G0W0 with spin-orbit coupling run on Na2PtBr6 in Fm-3m finished: computed band gap = 2.85 eV
PBEsol+U+V run on CoTiO3 in R-3, element: Co finished: average linear-response Hubbard U = 7.73 eV, average metal–ligand intersite Hubbard V from linear response = 0.93 eV, d-orbital contribution to the valence band maximum from PBEsol+U+V = 16 %
PBEsol+DMFT at 600 K with J = 0.3 eV run on tetragonal NiO6RuSr2 in I4/m, j: 0.3, double counting: following, kelvin: 600 finished: proportion of states on the magnetic ions at the poorer edge of the DMFT band gap, defined as 0 if the gap is absent or set by a broad band = 0.0 %
r2SCAN run on triclinic B2LiNaO4 in P-1 finished: average volume per atom = 10.2 Å³ per atom
r2SCAN run on hexagonal Co3Ge2In in P6/mmm finished: rigidity modulus = 92 GPa, Young modulus = 233 GPa
r2SCAN run on trigonal Al2BaKSi2 in P-3m1 finished: bulk elastic modulus = 41 GPa
r2SCAN run on cubic Cr2MgTe4 in Fd-3m finished: largest atomic magnetic moment = 3.19 Bohr magnetons, μ_0M_s = 0.36 T
PBE run on orthorhombic Ge4Ir2ThU in Immm finished: average volume per atom = 19.8 Å³ per atom
r2SCAN+rVV10 run on monoclinic F6NaNi2 in C2 finished: largest atomic magnetic moment = 1.76 Bohr magnetons, μ_0M_s = 0.00 T, energy change from FM to the most stable non-FM ordering = -15 meV per magnetic atom
r2SCAN run on orthorhombic GeNiTe in Pca21 finished: crystallographic density Dx = 7.71 g cm⁻³, signed distance to the hull of all other phases (positive above) = 76 meV per atom, atomization energy per atom = 3.73 eV/atom, density of states at the Fermi level = 0.17 per eV per atom
a study of an altermagnet's splitting in HSE06 (with r2SCAN+U's k-mesh correction) run on monoclinic iron monoxide (FeO) in P2 (remark: from a coarse k-mesh) finished: mean altermagnetic spin-splitting energy calculated with the HSE06 hybrid functional = 0.073 eV
r2SCAN+rVV10 run on Sn9Si16O30S20 in C2 finished: bulk elastic modulus = 33 GPa